DFT-r2SCAN gives wolfram (geometry optimized at the r²SCAN level) an average Fermi velocity of 10.2 ×10⁵ m/s.

PBE0-D3(BJ)//ωB97X-D3(BJ) gives gaseous SiH2(NMe3) (name: dihydrido(trimethylamine)silicon) (remark: not checked against measurements; the ion is at best metastable) a vertical photodetachment energy of the anion (loosely associated fragments) of 1.34 eV.

LDA on r2SCAN+rVV10 geometries gives a shorted BaTiO$_3$-based FeCAP (P4mm phase, (001) orientation) with Fe(001) electrodes (17 cation layers, BaO-terminated, bcc Fe strained to match the film, abrupt interfaces, single domain) (remark: not checked against measurements; sensitive to the k-mesh; carriers spilled into the film in r2SCAN+rVV10, so barriers and fields reflect a pinned band edge, not the interface) an out-of-plane E-field in the film (negative if depolarizing) of 0.0 MV/cm.

r2SCAN-D4//ωB97X-D3(BJ) predicts that the electron-induced heterolytic cleavage SiFBr$_2$I → SiFBr$_2$⁺ + I⁻ in the gas phase (remark: not checked against measurements) has a thermodynamic threshold energy at 0 K of 8.02 eV.

rev-vdW-DF2 predicts that the band of the symmetric Ge-H stretch of GeH3 bonded to Ge (one mode per cell) at the reacting site after the step GeH4(g) → GeH3* + H* (at the two atoms of one dimer (bare Ge and bare Ge)) on otherwise H-covered Si(001)-2×1 (2.4 nm² cell) (remark: the product may have lower forms) has a ⟨d⟩ of the stretching bonds of 1.542 Å.

DFT-r2SCAN predicts that a W-for-In substitution (WIn) in indium gallium zinc oxide [No. 10] (cation-ordered structure, In site coordinated by 6 O, average distance 2.19 Å, total magnetic moment 0 μB for q = +3 and 1 μB for q = +2) (remark: from an extrapolated curve; such values missed their lab check) has an E$_{rel}$ (q = +2, from the q = +3 geometry) of 0.92 eV and a HR factor, q = +2, starting at the q = +3 geometry of 45.

B2GP-PLYP-D3(BJ)//ωB97X-D3(BJ) gives the gas-phase dissociative electron attachment e⁻ + ZnMe(CH2tBu) → ZnMe + CH2tBu⁻ (remark: not checked against measurements) a thermodynamic threshold energy at 0 K of 2.95 eV.

transition-state theory on ωB97M(2)//PBE0-D3(BJ) gives the gas-phase reaction BiH2(NEt2) → BiH2(NHEt) + C2H4 (remark: not checked against measurements) a decadic logarithm of k∞ in s⁻¹ at a temperature of 200 °C of -14.2, a decadic logarithm of k∞ in s⁻¹ at a temperature of 300 °C of -9.4 and a decadic logarithm of k∞ in s⁻¹ at a temperature of 400 °C of -6.0.

DFT-HSE06 gives an Al-for-Si substitution paired with a native C interstitial ($\mathrm{Al_{Si}}$–$\mathrm{C_{i}}$) in 4H-carborundum (4H polytype, charge 0, spin 1/2, on the quasi-cubic site of Si, about Cs symmetry, nucleus: C with 4 Si at 1.86 to 1.90 Å, 3.02 Å from the atom with the most spin, mean of 2 alike) a smallest-magnitude principal value of the ¹³C hyperfine tensor of 7.89 MHz, an A(¹³C) principal value (second largest in magnitude) of 7.96 MHz, a ¹³C hyperfine tensor eigenvalue with the largest absolute value of 13.6 MHz and a core-polarization correction to the ¹³C Fermi-contact hyperfine coupling of -1.59 MHz.

PBEsol + Boltzmann transport with a constant mean free path predicts that Pd$_5$GaAs [No. 123] (geometry optimized at the r²SCAN level) (remark: the same calculation in r2SCAN missed its lab check) has an ordinary low-field Hall coefficient R$_H$ for B ∥ a at 295 K (negative for electrons) of 0.597 ×10⁻¹⁰ m³/C, an ordinary part of the weak-field Hall coefficient at 295 K for H//c (R$_H$ < 0 if electron-like) of -0.722 ×10⁻¹⁰ m³/C and a direction-averaged initial slope dρ_H/dB of the ordinary Hall resistivity at 295 K (negative if electron-like) of 0.157 ×10⁻¹⁰ m³/C.

rev-vdW-DF2 predicts that HCOO on Pt(111) (1.29 nm² of surface per periodic cell) has an eΦ at an adsorbate coverage of 7.8 per nm² of 4.68 eV, an average Bader charge per adsorbate at a coverage of 7.8 nm⁻² of -0.42 e, an eΦ at an adsorbate coverage of 8.6 per nm² of 5.79 eV, an average Bader charge per adsorbate at a coverage of 8.6 nm⁻² of -0.40 e, an eΦ at an adsorbate coverage of 9.3 per nm² of 6.62 eV and an average Bader charge per adsorbate at a coverage of 9.3 nm⁻² of -0.38 e.

HSE06 on r2SCAN geometries gives a Zn atom (neighbours O at 1.86, 1.99, 2.05 and 2.11 Å; nearest metal Zn at 2.82 Å; 3.46 Å from the defect) at an O vacancy holding two H (charge +1; as two H on metals; the missing O was bonded to 2 Ga and 1 Zn; nearest metals Ga at 1.7 Å, Zn at 1.8 Å, Ga at 2.9 Å, Zn at 3.5 Å and Zn at 3.5 Å) in amorphous gallium zinc oxide with an atomic Ga:Zn ratio of 1:5 (remark: a learned potential made the glass; the isotropic part lacks core polarization; this form is never the stable one in HSE06) an A$_{iso}$(⁶⁷Zn) of -0.2 MHz, a smallest-magnitude principal component of the zinc-67 hyperfine interaction of -0.8 MHz, a principal value of A(⁶⁷Zn) with the second-largest magnitude of -1.0 MHz and a ⁶⁷Zn HFC tensor principal value of greatest magnitude of 1.4 MHz.

r2SCAN+rVV10//rev-vdW-DF2 predicts that the reaction Ni(dmap)* + H* → Ni* + Hdmap* on Ni(111) (Hdmap: 1-dimethylamino-2-propanol, dmap: 1-dimethylamino-2-propoxide) (remark: the same calculation in rev-vdW-DF2 missed its lab check) has a transition-state energy relative to the separately adsorbed reactants of 1.83 eV.

B3LYP-D4/C-PCM predicts that the second transition state in the aqueous cleavage of the Si-Sn bond of SiH3-SnH3 (a cluster model of SiGeSn) by OH⁻ (3 further explicit waters, etchant at 1 mol/L, associative path; at this point: Si-Sn breaks) has a distance between the central Si and the leaving Sn of 2.713 Å and an imaginary frequency magnitude of 236 cm^-1.

RPA@PBEsol//r2SCAN+rVV10 gives AlMe2Cl adsorbed on Ge(100)-(2×1), with one H on each dimer atom (coverage 0.78 per nm², intact) (remark: not checked against measurements; counts from the monomer, though the vapour can be largely dimers) an electronic adsorption energy ΔE$_{ads}$, exothermic negative of -0.55 eV.

HSE06 on r2SCAN+rVV10 geometries predicts that orthorhombic antipolar HfO$_2$ (space group No. 61, Pbca) containing magnesium on 3.12% of its cation sites and charge-balancing oxygen vacancies on 1.56% of its O sites (+1% biaxial strain relative to the polar phase's (001) plane, lowest-energy orientation for this phase, one Hf$_{31}$MgO$_{63}$ SQS cell) (remark: not checked against measurements) has a calculated energy band gap (counting any defect levels) of 5.51 eV.

DFT-r2SCAN predicts that interstitial H near the interface of amorphous SiO2 on amorphous InGaZnO4 (5.3 Å into the amorphous InGaZnO4 from interface 1, bonded to 1 O at charge +1, bonded to 1 Ga at charge -1) (remark: one site in one model; one charge is only metastable; the glass itself may hold the carrier; the same calculation in HSE06 missed its lab check) has an ε(+1/-1) − E$_{VBM}$, a-InGaZnO$_4$ of 2.51 eV.

transition-state theory on r2SCAN+rVV10 with PBEsol's prefactor gives a single Rh adatom at a B step (with a triangular microfacet), with Zn in every second site of its edge, of Rh(111) (remark: this method missed its lab check on barriers; the adatom is metastable, as it's lower once it enters or rearranges the surface; the slab's magnetism may be an artefact; the added element's arrangement is assumed) a hop frequency per pathway on the terrace at 25 °C of 6.7e+08 s⁻¹, a hop frequency per pathway on the terrace at 100 °C of 3.4e+09 s⁻¹, a hop frequency per pathway on the terrace at 250 °C of 2.2e+10 s⁻¹ and a hop frequency per pathway on the terrace at 400 °C of 6.1e+10 s⁻¹.

transition-state theory on HSE06-D3(BJ)//r2SCAN+rVV10 predicts that HfCl4 adsorbed on a full inhibitor layer of butanethiol (bound by BuSH + OH* → C4H9S* + H2O; 3.1 per nm²), less one molecule per cell, on amorphous Ta$_2$O$_5$ with 4.7 OH/nm² (1.27 nm² supercell, gas pressure 10 Pa) (remark: not checked against measurements; one patch of a glass that a learned potential made; the slab has a lower form; with estimated vibrations) has a log₁₀ of the equilibrium fractional surface coverage of the undissociated molecule at 250 °C, reactions excluded of 0.0.

HSE06 on r2SCAN geometries predicts that 4H-SiC:Al (P63mc, [Al] = 1.3×10²¹ cm⁻³, 2.78% of Si sites) (r2SCAN cell dimensions of the dopant-free crystal, periodic neutral dopants, h site 4-fold coordinated by C, local point group 3m, spin-orbit effects excluded) (remark: this method missed its lab check; another form is close in energy, and other methods may prefer it) has an optical effective mass of the undoped host at the same hole concentration in the rigid-band approximation of 1.03 m0 and an unscreened free-carrier plasma energy from rigid emptying of the undoped host's valence bands to the same hole concentration of 1.34 eV.

scalar-relativistic ωB97M-V predicts that an isolated pair of neutral Ne and Cd atoms (lowest electronic state found, relative to the separate atoms) (remark: not checked against measurements) has an interaction potential at an internuclear distance of 3 Å of 0.048 eV.

PBEsol on HSE06 geometries gives a vacancy of Sn in rutile SnO2 [P42/mnm] (charge -2, spin 1, about Ci symmetry, nucleus: Sn with 6 O at 1.96 to 2.10 Å, 3.83 Å from the atom with the most spin, mean of 2 alike) (remark: this charge is never the stable one) a ∫(ρ↑ − ρ↓) dV over the atom's Voronoi cell of -0.001 electrons.

DFT (LDA) gives polar orthorhombic (Pca21) HfO2 with Ca on 6.25% of the cation sites and compensating vacancies on 3.12% of the O sites ((111) film at -2% biaxial strain, one quasi-random Hf30Ca2O62 cell, single domain, axis 1 the long one and 3 along the polarization as counted from fluorite) (remark: not checked against measurements) a piezoelectric charge constant d$_{33}$,f of a clamped film, perpendicular to the film plane of -3.17 pm/V.

r2SCAN-D4//ωB97X-D3(BJ) gives H atom loss from gaseous WH$_2$Cl$_3$ to form WHCl$_3$ (remark: not checked against measurements; a structure keeps a stray imaginary mode) a bond strength (BDE, 0 K) of 2.22 eV.